Simulation summary

compound & space group & case & theory & electron work function [eV] \\
\hline
Hf3O & R-3c & (11-20) surface & PBEsol & 3.84 \\